Calculated properties

| crystal | functional | electron barrier from the first layer into the second [eV] | hole barrier from the first layer into the second [eV] | calculated first layer's gap [eV] | calculated second layer's gap [eV] |
|---|---|---|---|---|---|
| InP/In0.4375Al0.3125Ga0.25As on InP(001) | HSE06 + SOC | 0.019 | -0.310 | 1.384 | 1.094 |